Computed values

compound & case & theory & remark & top zone-centre optical mode [cm-1] \\
\hline
FeBr₂ & free-standing 2D crystal & GGA-PBEsol & without LO-TO splitting & 238 \\